DFT results

r2SCAN+rVV10 gives triclinic GaPTeSe$_{3}$ in P1 an energy offset between the first and second valence bands of 0.67 eV.
r2SCAN+rVV10 gives triclinic C$_{6}$H$_{4}$O$_{4}$N$_{2}$·2H$_{2}$O in P-1 an energy offset between the first and second valence bands of 0.52 eV.